compound	symmetry	theory	formation energy per atom [eV per atom]
Sr4GeS5	I4/mmm, tetragonal	WC	-1.92